Simulation summary

We ran PBEsol on Sr-site Rh (Rh_Sr) in cubic perovskite SrFeO3 (on 1 of 7 sublattice sites) and found that its substitution energy is 7.31 eV. We ran SG4 on the (001) surface of Tl2HgSiSe4 (space group I-42m) (13.4 Å film) and found that its work function is 5.32 eV. When a neutral Te-site vacancy (V_Te) (site 2 of 3) in triclinic Sc5SbTe5 (space group P-1, No. 2) (33 atoms per supercell) is calculated with LDA, the N(E) within ~0.4 eV of EF is 0.513 states/eV per atom. We ran r2SCAN on the (010) surface of MgTi4N5 (space group Immm) (4.2 Å film) and found that its work function is 2.57 eV. We ran MVS on a neutral Rb-site vacancy (V_Rb) in cubic Rb2IrF6 (space group Fm-3m, No. 225) (36 atoms per supercell) and found that its net μ_spin per cell is 5 Bohr magnetons and its maximum spin magnetic moment on a single atom is 0.908 Bohr magnetons. We ran LDA on Cd-site Pb (Pb_Cd) in tetragonal CdHgTe2 (space group I-42d, No. 122) (on 1 of 8 sublattice sites) and found that its calculated occupied-unoccupied gap is 0.000 eV. We ran MACE-MPA-0 (machine-learned potential) on tetragonal AgCuSb (space group I4/mmm, No. 139) and found that its elastic stiffness constant C44 is 10.02 GPa, its Voigt-Reuss-Hill Poisson ratio ν_VRH is 0.387, its longitudinal sound velocity vl (polycrystalline) is 3.173 km s⁻¹, its polycrystalline shear wave velocity is 1.362 km s⁻¹ and its Debye temperature derived from elastic moduli is 170.8 K. We ran r2SCAN on S-site I (I_S) in tetragonal V5S4 (space group I4/m, No. 87) (on 1 of 12 sublattice sites) and found that its substitution energy is 3.38 eV.